{"formula": "BN", "sg": "F-43m", "case": "C on N's site, in its lowest form at each charge", "xc": "r²SCAN", "remark": "one charge would lose its carrier to a band; not checked against measurements", "transition level above valence band (+1/0) [eV]": -0.18, "pressure coefficient of the transition level's height above the valence band (+1/0) [meV/GPa]": -5, "pressure coefficient of the transition level's depth below the conduction band (+1/0) [meV/GPa]": 8}
{"formula": "bixbyite yttrium sesquioxide", "case": "point defect Pd_i", "xc": "DD-RSH-CAM", "remark": "a lower state may be missing; less sure for a partly filled d or f shell; a charge may not be stable; the host's gap may be too wide; this method missed its lab check", "transition level above valence band (+4/+3) [eV]": 1.71, "transition level below conduction band (+4/+3) [eV]": 5.37, "transition level above valence band (+3/+2) [eV]": 1.76, "transition level below conduction band (+3/+2) [eV]": 5.32}